Computed values

4H-silicon carbide, Zn substitutional on C, 4H, C(h) site, neutral charge state, 2 unpaired electrons, defect concentration 1×10²⁰ cm⁻³, directionally averaged; HSE06 (partly with r2SCAN force constants) + T-matrix and Boltzmann transport (remark: the same calculation in r2SCAN missed its lab check; leaves out scattering by the defect's spin or reorientation; may not be converged in the phonon mesh; from a small supercell, whose images affect the defect strongly); lattice thermal conductivity κ_L at 200 K: 211 W m-1 K-1; lattice thermal conductivity κ_L at 400 K: 107 W m-1 K-1; lattice thermal conductivity κ_L at 600 K: 76.7 W m-1 K-1